Calculated properties

MoN5Ti4 (#187); LDA; average volume per atom 9.4 Å³ per atom